Sc2Ru (No. 139); r2SCAN meta-GGA; reflectance (450 nm): 41 %; reflectance (550 nm): 42 %; reflectance (633 nm): 47 %; reflectance (650 nm): 49 %
Gd4N2Se2S (No. 12); r2SCAN meta-GGA; energy above hull: 0.0 meV/atom; cohesive energy: 5.84 eV/atom; density: 6.81 g/cm³